Calculated properties

Hf0.5Zr0.5O2:Sn (Pca2₁, Sn on 6.25% of cation sites), (001) film at 0% biaxial strain, one quasi-random Hf15Zr15Sn2O64 cell by r2SCAN+rVV10 → ⟨δ_polar⟩ of the anions from fluorite sites 0.280 Å